DFT results

r2SCAN predicts that YPd14Bi (space group P4/mmm) has a calculated SOC-corrected band gap of 0.00 eV.
r2SCAN gives Ag5BiS6 (space group No. 12) a calculated SOC-corrected band gap of 0.00 eV.